First-principles data

We ran PBE+D3(BJ) on InAlO3 in P63/mmc and found that its computed smallest valence-to-conduction band gap at the same k-point is 2.621 eV.